[RPBE//r²SCAN+rVV10] bare TiC(100), reaction HfCp(NMe2)3 → Hf(NMe2)3* + C5H5* (HfCp(NMe2)3 = (cyclopentadienyl)tris(dimethylamido)hafnium), 1.21 nm² cell (remark: not checked against measurements): ΔE, separated reactants → adsorbed products, annealed surface = 2.44 eV
[optB88-vdW//r²SCAN+rVV10] native oxide of molybdenum, modeled as amorphous MoO3 with 4.1 OH per nm², reaction O-H* + Ru(tmm)(CO)3 → O-Ru(CO)3(tmm·H)* (Ru(tmm)(CO)3 = tricarbonyl(trimethylenemethane)ruthenium) at a full inhibitor layer of ethanol (bound by EtOH + OH* → C2H5O* + H2O; 3.4 per nm²), 1.46 nm² supercell (remark: not checked against measurements; one patch of a glass that a learned potential made): adsorbed-product state energy with respect to the isolated reactants = -1.40 eV